When RbCuMn2Cl8 [P-3] is calculated with r2SCAN+U+rVV10, the V/N is 24.4 Å³ per atom.